First-principles data

| Formula | Symmetry | Method | Remark | Mixing energy relative to Na2SnO3 and Li2SnO3 in the C2/c structure [meV atom⁻¹] |
|---|---|---|---|---|
| NaLiSnO3 | C2 | SevenNet-0 (machine-learned potential) | doubtful: the cell and its end members may not have kept one structure | 36.42 |
| NaLi3Sn2O6 | P1, triclinic | r2SCAN meta-GGA | doubtful: the cell and its end members may not have kept one structure | 19.11 |